Calculated properties

When a vacant In site at the P-core 90° Shockley partial dislocation in InP (indium monophosphide) in F-43m (Burgers vector 1/6⟨112⟩, line along ⟨110⟩, glide plane (111), core structure: glide set, with the double-period reconstruction, one defect per 16.7 Å of line) is calculated with HSE06 on r2SCAN geometries (remark: the same calculation in r2SCAN missed its lab check in Si; includes the potential of a charged line, which depends on the cell; a neighbour fills the vacancy at the core or in the bulk), the defect–dislocation interaction energy at E_F = E_g/2 above the VBM, attraction counted as positive, charge -1 at the core and +1 in bulk is 1.36 eV and the defect–dislocation binding energy for q = -3, positive for attraction is 1.94 eV.
When C on O's site next to Ca on Zr's site in monoclinic ZrO2 in P21/c (charge -1, spin 1/2, on the O site with 3 Zr at a mean 2.09 Å, about C1 symmetry, nucleus: Zr with 7 O at 2.05 to 2.27 Å, 3.13 Å from the atom with the most spin) is calculated with r2SCAN on HSE06 geometries, the C_Q(⁹¹Zr) is -23.6 MHz and the spin-up minus spin-down electron count in the atom's Voronoi cell is 0.013 electrons.
When an unsupported 3-cation-layer slab model of the rutile (P42/mnm) SnO2 (101) surface (bare) is calculated with LDA on r2SCAN+rVV10 geometries (remark: not checked against measurements), the surface formation energy (mean of both faces) is 1.8 J m⁻², the formation energy from the bulk rutile polymorph (P42/mnm) is 1024.3 meV per cation and the size of the vacuum-level shift from one face to the other is 0.00 eV.
We ran LDA on layered hexagonal (held flat) ZnO with Ge on 2.08% of the cation sites and compensating vacancies on 2.08% of the cation sites (stress-free, one quasi-random Zn46GeO48 cell) (remark: not checked against measurements) and found that its a is 3.372 angstrom and its lattice parameter c is 4.414 angstrom.
We ran r2SCAN+rVV10 on the reaction Ge-S + NH3 → Ge-NH2 + H-S of one molecule with one Ge-S bond in GeS2 with an amorphous structure (at one 2.23 Å bond picked as typical, with the attacked Ge bonded to 4 S, and the leaving S to 2 Ge at an angle of 109° to the bond, at the transition state) (remark: a learned potential made the glass; a higher saddle may lie on the way) and found that its QTAIM charge of the attacked Ge center is 1.58 e, its Bader charge on the leaving S atom is -0.40 e, its Bader effective charge of the N atom originating from the molecule is -1.30 e and its Bader charge on the transferred H atom is 0.11 e.
When an O atom (bonded to 3 In and 1 Zn; 3.15 Å from the defect) at an O vacancy holding one H (charge -1; as H on metal; the missing O was bonded to 2 In and 2 Zn; nearest metals Zn at 1.8 Å, In at 1.8 Å, Zn at 2.3 Å, In at 2.3 Å and Zn at 3.3 Å) in non-crystalline In-Zn oxide of metal composition In:Zn = 2:1 is calculated with HSE06 on r2SCAN geometries (remark: such values missed their lab check; a learned potential made the glass; the structure isn't a minimum in HSE06; it may ionize in a larger cell; metals trap two of the electrons, and in HSE06 such forms are almost never as stable as charge +1), the ¹⁷O NMR quadrupolar coupling parameter C_Q is 0.61 MHz.
We ran LDA on perovskite SrZrO3:Sc,F (1 Sc_Zr + 1 F_O per 8 f.u.) (lowest arrangement found, stress-free, space group P1, pseudocubic axes a ≤ b ≤ c) (remark: the same calculation in r2SCAN+rVV10 missed its lab check) and found that its a-axis soft-mode frequency is 119 1/cm, its frequency of the soft mode polarized along b is 221 1/cm, its soft-mode frequency along the c axis is 215 1/cm, its ratio of the soft-mode dielectric strength to the ionic permittivity along a is 0.14, its soft-mode fraction of the ionic dielectric constant along b is 0.16 and its soft-mode fraction of the ionic dielectric constant along c is 0.12.
We ran HSE06 ΔSCF on r2SCAN+rVV10 geometries on an N atom (bonded to 2 C and Zr; one of 2 alike) of intact adsorbed ZrCp(NMe2)3 on dimerized Si(100) (2×1) with a monolayer of F, one on each dimer atom (coverage 0.85 per nm²) (remark: its lab check passed, but had no case like this; at best metastable, as a reacted form is lower) and found that its N 1s core ionization energy (relative to the vacuum level of the surface with no adsorbate, calibrated using one experimental peak) is 403.45 eV.
When bilayer of CdI2-type ZnBr2 on PtSe2 with parallel layers in AbC/BcA stacking (sites lettered from the bottom, anions in capitals, strained to a common lattice) is calculated with optB86b-vdW (remark: not checked against measurements), the electrostatic potential difference (vacuum above minus vacuum below) is 164.2 mV, the in-plane rigid-layer mode frequency is 14.0 1/cm and the LB mode frequency (rigid-layer approximation) is 27.2 1/cm.
When the gas-phase reaction of Ir(hfac)(CO) with CH3CH2I to give Ir(C2H5)(hfac)I(CO) (hfac: hexafluoroacetylacetonate) is calculated with r2SCAN-D4//ωB97X-D3(BJ) (remark: the same calculation in ωB97M-V missed its lab check on activation energies; backside and radical paths weren't searched), the activation enthalpy at 298 K relative to the separated reactants on the singlet surface is -85.4 kJ mol⁻¹.
When randomly placed Ir atoms on Ti sites in TiSi2 in Fddd (11.9 per 100 lattice sites, or 36% of the Ti sites) is calculated with r2SCAN on PBEsol geometries (remark: a cell changed shape, which a film might not allow), the approximate relative contribution of titanium to the PDOS at E_F is 56 %, the approximate relative contribution of silicon to the PDOS at E_F is 21 % and the approximate relative contribution of iridium to the PDOS at E_F is 23 %.
We ran r2SCAN ΔSCF on an O atom (of a hydroxyl; neighbours Ga at 2.02 Å (which has 5 O), In at 2.17 Å (6 O), In at 2.21 Å (6 O); H at 0.994 Å; 0.99 Å from the defect) at interstitial H (charge +1; as a hydroxyl; nearest metals Ga at 2.4 Å, Ga at 2.6 Å, Ga at 2.6 Å, In at 2.6 Å and In at 2.9 Å) in amorphous In-Ga-Zn oxide (In:Ga:Zn = 3:2:1) (remark: a learned potential made the glass; without the cell's charged background, about 0.2 eV higher per unit of positive charge) and found that its core-electron binding energy shift ΔCEBE of O 1s from the O mean in the defect-free film is 1.85 eV.
We ran r2SCAN+rVV10//rev-vdW-DF2 on Ir(C2H4)2(O2C5H7) adsorbed on Si-precovered Ir(211) at 2.2 Si nm⁻² (1.82 nm² cell, acac: acetylacetonate) (remark: the same calculation in rev-vdW-DF2 missed its lab check on clean surfaces; an adsorbed state may be short-lived) and found that its adsorption energy E_ads (negative = bound) is -4.33 eV.
We ran r2SCAN+rVV10//rev-vdW-DF2 on HCOO adsorbed on Ru(10-15) precovered with 1.2 chd per nm² (1.69 nm² cell, chd: 1,3-cyclohexadiene) (remark: the same calculation in rev-vdW-DF2 missed its lab check on clean surfaces) and found that its E_f [H2O(g)/CH4(g)/H2(g) reference] is 0.30 eV.
We ran HSE on a Ga atom (bonded to 4 O at 1.81 to 1.90 Å; 4.0 Å from the defect's centre; 3.0 Å into the amorphous InGaZnO4 from the interface) at an O vacancy with added H (charge +3; 3.0 Å into the amorphous InGaZnO4 from the interface) in a stack of all-amorphous SiO2-on-InGaZnO4 stack (remark: one small model of the interface; includes a wider rearrangement of the stack; an unsure alignment; atoms move off their sites; the passivant doesn't stay bonded at the defect) and found that its net charge on Ga from ground-state IAO population analysis is 1.01 e.
When interstitial Si in galena (PbS) in Fm-3m is calculated with r2SCAN+rVV10 with HSE06 band edges (remark: a lower state may be missing; spin-orbit coupling matters here, and is left out; this method missed its lab check), the (2+/4+) thermodynamic transition level above the valence band edge is 0.56 eV and the (2+/4+) thermodynamic transition level below the conduction band edge is 0.24 eV.
We ran r²SCAN on N on Te's site in ZnTe in F-43m (charge -1, Td symmetry, local vibrational mode: the highest of 2, 3-fold degenerate) and found that its fractional contribution of the defect's nitrogen atom to the kinetic energy of the mode is 0.92.
We ran rev-vdW-DF2 on an ordered monolayer of the alkene C8H7F9 (Ge-H* + R-CH=CH2 → Ge-CH2CH2R*, R = 1H,1H,2H,2H-perfluorohexyl) on 2×1 reconstruction of Ge(100) with one H at each end of every dimer (3.13 molecules per nm², 2 per cell) (remark: this kind of calculation missed its lab check; such tilts were far too large) and found that its average chain tilt angle with respect to the surface normal is 42 °.
When a shorted MIM capacitor with a wurtzite AlN(0001) dielectric and Pt(111) electrodes (8 cation planes thick, fcc Pt strained to fit the film, single domain, with 1/3 O added for each outermost cation at its top interface, at the top electrode) is calculated with TASK on r2SCAN+rVV10 geometries (remark: the same calculation in r2SCAN+rVV10 missed its lab check; an electrode reconstructed; an interface reacted; includes any change in the interface's bonding), the ΔΦ_B for electrons (P away from electrode − P toward electrode) is 1.35 eV.
We ran r2SCAN+rVV10 on wurtzite-type Zn0.67Mg0.33O containing Sc at 8.33% of cation sites and charge-balancing cation vacancies at 4.17% of cation sites (stress-free, one quasi-random Zn26Mg16Sc4O48 cell) and found that its density is 4.483 g/cm^3, its effective polar phonon frequency (⊥ c) is 443 1/cm and its effective polar phonon frequency (∥ c) is 295 1/cm.
We ran HSE06 on r2SCAN geometries on an O atom (bonded to 1 In, 2 Ga and 1 Zn at 1.86 to 2.23 Å) in amorphous oxide with a metal composition of In:Ga:Zn = 1:2:1 (defect-free, quenched sample 5) (remark: such values missed their lab check; a learned potential made the glass) and found that its ¹⁷O NMR quadrupolar coupling parameter C_Q is 4.56 MHz.
When a SiO2(0001) α-quartz slab, initially clean with siloxane termination, following replacement of oxygen by chlorine (2.8 O nm⁻², 2 Cl for each) (1.44 nm² cell) is calculated with r2SCAN+rVV10 (remark: a rebuilt layer, which a real surface needn't reach), the mean Bader charge of surface Si bonded to 1 added Cl, after modification is 3.29 e and the mean interatomic distance along intact Si–O back bonds in the modified surface, for surface Si binding 1 added Cl is 1.632 angstrom.
We ran ωB97M-V//r2SCAN+rVV10 on ZnEt2 adsorbed on hydroxylated tetragonal SrTiO3(001), SrO-ended, with 3.3 OH that bridge two Sr and 3.3 lattice OH per nm² (coverage 0.83 per nm², intact) (remark: not checked against measurements; the real surface's reconstruction is left out; the surface is metastable, as it has a lower form; a bond of the surface opens) and found that its adsorption energy (negative if bound) is -1.81 eV.
We ran HSE06 on r2SCAN+rVV10 geometries on nonpolar orthorhombic HfO2 (space group Pbcn) with Sr substituting 3.12% of the cations, 1.56% of the O sites vacant for charge compensation and a further 3.12% of the O sites vacant without compensation (stress-free, one quasi-random Hf31SrO61 cell) (remark: not checked against measurements; an electronic state is unsure) and found that its HOMO energy relative to the polar Pca2_1 phase, anion-aligned is 0.44 eV and its E_CBM − E_CBM(polar Pca21 phase), aligned at the anions is -0.37 eV.